Calculated properties

With HSEsol, we obtain for Os2Sc (space group P6_3/mmc) a μ_spin(Os) of 0.20 μB.
With PBE+D3, we obtain for C14 YOs2 (space group P63/mmc) a μ_spin(Os) of 0.00 μB.